| crystal | symmetry | functional | shear modulus [GPa] | Young's modulus [GPa] | Poisson ratio | density [g/cm³] | hydrostatic bulk modulus [GPa] | universal anisotropy index |
|---|---|---|---|---|---|---|---|---|
| Pd3Mg2P2 | C2/m | r²SCAN | 36.7 | 99.7 | 0.36 | 6.45 | 113 | 0.84 |